[rev-vdW-DF2] Ta(N(CH3)2)4(NH) adsorbed on N-terminated ε-TaN(10-11) (remark: some starts fell apart, so it may be short-lived): d_min(Ta–N), adsorbate Ta to surface N = 2.07 Å, shortest adsorbate-surface Ta-Ta bond length = 2.93 Å, d_min(N–Ta), adsorbate N to surface Ta = 2.15 Å, maximum Ta-N bond length within the adsorbate = 2.24 Å, maximum C-N bond length within the adsorbate = 1.48 Å